## wurtzite GaN [P63mc], Mn on Ga's site next to P on N's site, charge +1, Cs but nearly C3v symmetry
DFT (r2SCAN) results
length of the defect's P-Mn bond: 2.183 Å
total spin magnetic moment: 3 Bohr magnetons